Computed values

MoW(010) surface [Cmmm, orthorhombic], thickness t = 4.5 Å / EAM (force field) / γ_surf: 2.36 J m⁻²
SSeZn2(11-20) surface [P3m1, trigonal], thickness t = 3.9 Å / HSE06@PBE / computed lowest direct bandgap: 3.932 eV